tantalum molybdenum sulfide TaMoS4 (R3m), neutral S vacancy (site 2 of 4), 24-atom supercell, referenced to the pure elements by MS0 (remark: doubtful: it includes the strain energy of another functional's geometry) → E_f 2.49 eV
SrCaAuAl (Amm2), neutral Ca vacancy, 24-atom cell, from the pure elements by r2SCAN → E_f 1.82 eV